Calculated properties

Task: estimate the MACE-MPA-0+D3(BJ) (machine-learned potential) result for ordered CaSi0.5Ge1.5O5 [P-1].
Answer: transverse speed of sound in a polycrystal 3.822 km/s and elastic Debye temperature 568.0 K

Task: estimate the PET-OMAD-S (machine-learned potential) result for NaLi2N9 [C2/m].
Answer: transverse speed of sound in a polycrystal 2.611 km/s and elastic Debye temperature 381.3 K

Task: estimate the r²SCAN result for ordered Cs0.75K0.25HO [P1].
Answer: transverse speed of sound in a polycrystal 1.635 km/s and elastic Debye temperature 208.5 K

Q: What does MACE-MPA-0 (machine-learned potential) give for BaSr2H3O3Br3 [R3]?
A: The transverse speed of sound in a polycrystal is 1.576 km/s and the elastic Debye temperature is 190.3 K.